First-principles data

Q: What does r2SCAN+SOC give for Cd incorporated on the Zn sublattice (CdZn) (site 2 of 2) in Zn3NiZr4 (P4/mmm) (1 in 12)?
A: The near-Fermi-level density of states (DOS, window half-width ≈ 0.4 eV) is 0.761 states/eV per atom.

Q: What does r²SCAN give for a neutral S vacancy in Zn6S2Se3Te (P-4m2) (24-atom cell)?
A: The computed maximum gap around the Fermi energy is 1.766 eV and the computed HOMO-LUMO gap is 1.766 eV.